Formula  Space group  Functional  Result
TaNiPt<sub>14</sub>  P4/mmm, tetragonal  r²SCAN  DOS at the Fermi level (SOC included) 1.06 per eV per atom; cohesive energy including spin-orbit coupling 5.49 eV per atom
La<sub>2</sub>Au<sub>6</sub>Zn  P-3m1, trigonal  r²SCAN  DOS at the Fermi level (SOC included) 0.42 per eV per atom
FePt<sub>12</sub>In<sub>3</sub>  P4/mmm, tetragonal  r²SCAN  DOS at the Fermi level (SOC included) 0.69 per eV per atom
MnRuPt<sub>6</sub>  C2/m, monoclinic  r²SCAN  DOS at the Fermi level (SOC included) 1.01 per eV per atom; cohesive energy including spin-orbit coupling 5.23 eV per atom
Mn2Sn  P63/mmc  r²SCAN  DOS at the Fermi level (SOC included) 0.51 per eV per atom
Sc4Rh2Au  R-3m  r²SCAN  DOS at the Fermi level (SOC included) 0.42 per eV per atom
Hf<sub>2</sub>Co<sub>2</sub>Zn  Immm, orthorhombic  r²SCAN  DOS at the Fermi level (SOC included) 0.49 per eV per atom; cohesive energy including spin-orbit coupling 4.85 eV per atom
Y<sub>2</sub>Pt<sub>3</sub>GaAl<sub>4</sub>  P-4m2, tetragonal  r²SCAN  DOS at the Fermi level (SOC included) 0.55 per eV per atom
Li2Ca2Ta3O10  I4/mmm  r²SCAN  DOS at the Fermi level (SOC included) 0.12 per eV per atom; cohesive energy including spin-orbit coupling 6.46 eV per atom
Rb<sub>4</sub>Au<sub>3</sub>Cd  Pmm2, orthorhombic  r²SCAN  DOS at the Fermi level (SOC included) 0.31 per eV per atom
K<sub>2</sub>U<sub>2</sub>ZrSe<sub>6</sub>  C2/m, monoclinic  r2SCAN+rVV10  DOS at the Fermi level (SOC included) 0.13 per eV per atom
Sr<sub>2</sub>InBi<sub>4</sub>  I4/mmm, tetragonal  r2SCAN+rVV10  DOS at the Fermi level (SOC included) 0.43 per eV per atom
PdAg<sub>6</sub>Au<sub>12</sub>  R-3, rhombohedral  r²SCAN  DOS at the Fermi level (SOC included) 0.29 per eV per atom
Cs<sub>3</sub>NaPb<sub>2</sub>F<sub>9</sub>  P-3m1, trigonal  r²SCAN  DOS at the Fermi level (SOC included) 0.23 per eV per atom
Au8Ge3Bi3  C2/m  r²SCAN  DOS at the Fermi level (SOC included) 0.41 per eV per atom
La<sub>8</sub>CoNiPt<sub>2</sub>  P2/m, monoclinic  r²SCAN  DOS at the Fermi level (SOC included) 0.75 per eV per atom; cohesive energy including spin-orbit coupling 4.62 eV per atom
SrNiAuP  P4/nmm  r²SCAN  DOS at the Fermi level (SOC included) 0.50 per eV per atom
Pt<sub>2</sub>PdIn  P2<sub>1</sub>/m, monoclinic  r²SCAN  DOS at the Fermi level (SOC included) 0.41 per eV per atom
Zr<sub>3</sub>NiCuAuAl<sub>3</sub>  P-6, hexagonal  r²SCAN  DOS at the Fermi level (SOC included) 0.39 per eV per atom
RhPtBi2  Pm  r²SCAN  DOS at the Fermi level (SOC included) 0.47 per eV per atom
La<sub>2</sub>PtAg  P4/mmm, tetragonal  r²SCAN  DOS at the Fermi level (SOC included) 0.99 per eV per atom
Ag2AuGe  C2/c  r²SCAN  DOS at the Fermi level (SOC included) 0.30 per eV per atom
ScPtGa<sub>2</sub>  Cmcm, orthorhombic  r²SCAN  DOS at the Fermi level (SOC included) 0.35 per eV per atom
In<sub>2</sub>Sn  Fm-3m, cubic  r²SCAN  DOS at the Fermi level (SOC included) 0.21 per eV per atom
CaSc<sub>2</sub>MgAu<sub>4</sub>  R-3m, rhombohedral  r²SCAN  DOS at the Fermi level (SOC included) 0.60 per eV per atom
CrFe<sub>2</sub>SnC  C2/m, monoclinic  r²SCAN  DOS at the Fermi level (SOC included) 0.42 per eV per atom
LaYAuSi<sub>3</sub>  Fmmm, orthorhombic  r²SCAN  DOS at the Fermi level (SOC included) 0.34 per eV per atom
RaAgAmSe<sub>3</sub>  Cmcm, orthorhombic  r2SCAN+rVV10  DOS at the Fermi level (SOC included) 0.58 per eV per atom
Sr<sub>3</sub>Au<sub>3</sub>Si  C2/m, monoclinic  r²SCAN  DOS at the Fermi level (SOC included) 0.45 per eV per atom
HfMnSb  Pnma, orthorhombic  r²SCAN  DOS at the Fermi level (SOC included) 0.64 per eV per atom
ordered NbW<sub>0.5</sub>Mo<sub>0.5</sub>  F-43m, cubic  r²SCAN  DOS at the Fermi level (SOC included) 0.58 per eV per atom
VCrPt<sub>6</sub>  P4/mmm, tetragonal  r²SCAN  DOS at the Fermi level (SOC included) 1.04 per eV per atom; cohesive energy including spin-orbit coupling 5.31 eV per atom